DFT results

Compound & Symmetry & System & Theory & Remark & Hole eff. mass (directional harmonic avg.) [m0] \\
\hline
KAg$_2$PCl$_6$ & No. 146 & +3% biaxial strain in the (0001) plane & DFT (r2SCAN) & doubtful & 2.540 \\